Calculated properties

compound & symmetry & functional & Drude plasma energy ħΩ_p [eV] & rms band velocity at the Fermi level [×10⁵ m/s] & ρλ [×10⁻¹⁶ Ω m²] & lowest plasma frequency ω$_{p}$ [eV] & maximum plasma frequency [eV] & ρλ along the most favorable axis [×10⁻¹⁶ Ω m²] \\
\hline
CaPd$_{4}$ZnGa$_{2}$ & R$\bar{3}$m, no. 166 & r2SCAN & 5.66 & 7.54 & 12.4 & 4.49 & 6.17 & 10.5 \\
Pd$_{12}$Sn$_{3}$Te & P4/mmm, no. 123 & r2SCAN & 2.95 & 4.40 & 26.6 & 2.29 & 3.23 & 22.3 \\
CaAu2In2 & P21/m & r2SCAN & 4.25 & 7.56 & 21.8 & 3.23 & 5.02 & 17.1 \\
La$_{4}$SnSbSe$_{2}$ & P2/m, no. 10 & r²SCAN+rVV10 & 3.07 & 6.17 & 32.2 & 3.05 & 3.09 & 31.7 \\
YGe3 & Cmcm & r2SCAN & 5.18 & 8.44 & 16.6 & 2.77 & 6.24 & 12.2 \\
YRhSb2 & P4/nmm & r2SCAN & 4.27 & 5.66 & 16.8 & 2.95 & 4.80 & 13.6 \\
Y$_{3}$Ir$_{2}$Zn$_{9}$ & Immm, no. 71 & r2SCAN & 3.57 & 3.76 & 16.4 & 2.66 & 4.27 & 11.8 \\
Sc$_{6}$ZnP$_{2}$Se$_{3}$ & C2/m, no. 12 & r2SCAN & 2.37 & 3.55 & 33.2 & 2.00 & 2.61 & 27.2 \\
ScNb$_{3}$Fe$_{8}$ & R3m, no. 160 & r2SCAN & 2.93 & 2.36 & 15.5 & 2.67 & 3.04 & 14.3 \\
GdIrSi$_{3}$ & I4mm, no. 107 & r2SCAN & 3.77 & 5.83 & 21.7 & 3.42 & 3.94 & 20.7 \\
La$_{3}$AgGa$_{2}$ & P4/mmm, no. 123 & r2SCAN & 3.34 & 4.02 & 21.5 & 3.00 & 3.50 & 18.7 \\
BaCuP2 & P2/m & r2SCAN & 2.60 & 5.07 & 37.9 & 1.30 & 3.72 & 19.2 \\